Calculated properties

When cubic AlAgMgSc [F-43m, #216] is calculated with r²SCAN, the 400–700 nm absorption cross section per volume of a sphere in water in the small-particle limit is 19 μm²/μm³ and the 700–1350 nm absorption cross section per volume of a sphere in water in the small-particle limit is 6.0 μm²/μm³. We ran r²SCAN on tetragonal GaPd14Mg [P4/mmm, #123] and found that its worst-axis ρ_0λ is 11.2 ×10⁻¹⁶ Ω m². We ran r²SCAN on monoclinic TaLaSe3 [C2/m, #12] and found that its R at λ = 450 nm is 31 %, its R at λ = 550 nm is 31 %, its R at λ = 633 nm is 30 % and its R at λ = 650 nm is 29 %. When shandite-type Sn2Rh3S2 is calculated with r²SCAN, the saturation magnetization is 0.050 T and the spin polarisation at the Fermi level is 5 %. We ran r²SCAN on triclinic Bi6ZnO20As4 [P1, #1] and found that its shear modulus of elasticity is 31.9 GPa, its tensile modulus is 80.9 GPa, its Poisson's ratio is 0.27, its volumetric mass density is 7.27 g/cm^3, its K is 55.3 GPa and its universal anisotropic index is 1.4. When triclinic C4H14N2O16Se6Zn2 [P-1, #2] is calculated with r2SCAN+rVV10, the NN H–O separation is 1.01 Å, the NN N–H separation is 1.04 Å, the NN H–C separation is 1.09 Å, the NN Se–O separation is 1.67 Å and the NN Zn–O separation is 2.06 Å. When tetragonal AgCu3La2As4 [P-4m2, #115] is calculated with r²SCAN, the mean imaginary part of the interband dielectric function from 800 to 2500 nm is 15. We ran r²SCAN on orthorhombic RuScSb [Pnma, #62] and found that its V_zz(Sc) is -3.17 ×10²¹ V/m², its η of the EFG at Sc is 0.39, its modulus of the scandium nuclear quadrupole coupling e²Qq/h is 16.9 MHz, its frequency of the uppermost Sc NQR line is 3.56 MHz, its V_zz(Ru) is -6.98 ×10²¹ V/m² and its η of the EFG at Ru is 0.89. We ran r²SCAN on tetragonal CaGe2As2 [P4_2mc, #105] and found that its centroid of the occupied As 4p PDOS (E_F = 0) is -3.20 eV. We ran r2SCAN+rVV10 on tetragonal Re2K3NCl10 [I4/mmm, #139] and found that its magnitude of the Re spin magnetic moment with spin-orbit coupling is 0.76 μ_B and its magnitude of the N spin magnetic moment with spin-orbit coupling is 0.27 μ_B. We ran r²SCAN on tetragonal CuRh2Si [P4/mmm, #123] and found that its mean imaginary part of the interband dielectric function from 800 to 2500 nm is 24. We ran r2SCAN+U on monoclinic Cr3O5 [C2/c, #15] and found that its total magnetic moment per atom is 1.00 Bohr magnetons per atom.